Simulation summary

a mean-field microkinetic model on rev-vdW-DF2 (worse than guessing on published processes) predicts that thermal atomic layer deposition of Mo on Mo(111) from MoO2Br2 and Al(CH3)3, with MoO2Br2 dosed first (doses: 10 Pa for 2 s then 100 Pa for 10 s, with 5 s purges) (remark: this model missed its lab check; a real surface may go on oxidising; saturation is unsure, as dense layers rebuild the surface; by-products leave only because the model's crowding weakens their binding; self-limited growth, with solid C favoured) has a net GPC (Mo, 300 °C) of 1.3 atoms/nm².
a mean-field microkinetic model on RPBE//rev-vdW-DF2 (worse than guessing on published processes) gives the Mo5Si3 film grown by thermal ALD from successive MoOCl4, SiH4 and H2 exposures, in that order, on Si-terminated Mo5Si3(110) (doses: 10 Pa for 2 s then 100 Pa for 10 s then 100 Pa for 10 s, with 5 s purges) (remark: this model missed its lab check; saturation is unsure, as dense layers rebuild the surface; no growth of Mo5Si3, with solid SiO2 favoured; that may be false, as this functional puts deposition too far uphill) a net GPC (Mo, 100 °C) of 0.00 atoms/nm², a net GPC (Si, 100 °C) of 0.0061 atoms/nm², a net GPC (Mo, 200 °C) of -0.0052 atoms/nm² and a net GPC (Si, 200 °C) of 0.00 atoms/nm².